Calculated properties

r²SCAN+rVV10 gives amorphous Ge-Te-As (34 at.% Te and 32 at.% As, balance Ge) (remark: a learned potential made the glass; this method failed its lab check; its conductivities tend to be low) an AF thermal conductivity at 600 K of 0.158 W/(m K).
r²SCAN+rVV10 gives amorphous Te-Se-Ge (37 at.% Se and 23 at.% Ge, balance Te) (remark: a learned potential made the glass; its conductivities tend to be high) a Cahill-Pohl minimum thermal conductivity at 300 K of 0.23 W/(m K), a high-temperature minimum thermal conductivity (Cahill model) of 0.23 W/(m K), a longitudinal sound velocity of 2.11 km/s and a transverse elastic wave velocity of 1.12 km/s.